Simulation summary

According to r2SCAN, Ga2 Rh2 Sr1 (space group Fddd) has a volume-specific absorption cross-section σ_abs/V of a small sphere in H₂O (400–700 nm) of 19 μm²/μm³ and a volume-specific absorption cross-section σ_abs/V of a small sphere in H₂O (700–1350 nm) of 5.0 μm²/μm³.